Simulation summary

reaction of adsorbed RuOF4 with adsorbed H to give adsorbed RuOF3 and adsorbed HF on Ru(0001) pre-covered with 11.8 H atoms per nm², slab cell with a surface area of 1.02 nm² by optB88-vdW//rev-vdW-DF2 (remark: the same calculation in rev-vdW-DF2 missed its lab check on clean surfaces' barriers; the barrier may be too low, as DFT didn't follow the whole path; DFT didn't follow the whole path) => transition-state energy relative to the separately adsorbed reactants 0.90 eV